RbGa3(SeO3)2F6 (P6_3mc) by r2SCAN → mean on site force constant (Rb) 13 N/m, mean on site force constant (Ga) 328 N/m, mean on site force constant (Se) 581 N/m, mean on site force constant (O) 262 N/m, mean on site force constant (F) 130 N/m
In4SiS4 (Cc) by r2SCAN + spin-orbit coupling (remark: The undoped crystal's own electrons and holes change the coefficient by 10 μV/K or more up to 10¹⁸ per cm³ at 900 K, and the second set's often at heavier doping and lower temperature too. Those values hang on the gap, and on giving electrons and holes the same relaxation time. r2SCAN usually makes a gap too narrow. HSE06 gives these bands a gap of 1.18 eV) → undoped carriers of each sign (600 K) 1.2e+16 per cm³, undoped carriers of each sign (900 K) 5.5e+17 per cm³